Formula, Space group, Functional, Bulk modulus [GPa]
ZrCo2P2, I4/mmm, MACE-MPA-0 (machine-learned potential), 200
MgSiPSb, I212121, BEEF-vdW, 53
SrZrP2O8, C2/m, PBEsol, 63
TaTiW, Imma, PET-OMat-S (machine-learned potential), 204